First-principles data

Measurements on LaAg (Pm-3m) find a band gap of 0 eV (a metal, no gap). Within HSE06 hybrid DFT, B2 LaAg is found to have a theoretical band gap of 0.00 eV.
Au2ZnSnSe3S (Cm) was studied in GW (G0W0 from HSE06), where its theoretical band gap equals 0.70 eV.
Within PBEsol+U, LaLuCu2O2Se2 (P4mm) ((100) in-plane biaxial strain of -1%) is found to have a theoretical band gap of 1.21 eV.
Within HSE06 hybrid DFT, the titanium silver boride Ti2AgB2 (Cmmm) is found to have a theoretical band gap of 0.00 eV.
the lead mercury tin sulfide Pb2HgSnS4 (Pmm2) was studied in SCAN+rVV10, where its theoretical band gap equals 0.00 eV.
Al4NP2As (P-4m2) was studied in CAM-B3LYP, where its theoretical band gap equals 4.55 eV.
Experimentally, Mg0.5Zn0.5O (alloy) has a band gap of 4.5 eV (film, metastable solid solution). Within GW (G0W0 from r2SCAN), ordered Mg0.5Zn0.5O (R3m) is found to have a theoretical band gap of 3.71 eV.
Experiment gives WO3 (P21/c) a band gap of 2.8 eV (n-type). tungsten trioxide (P-421m) ((001) in-plane biaxial strain of +0.75%) was studied in B3LYP, where its theoretical band gap equals 3.11 eV.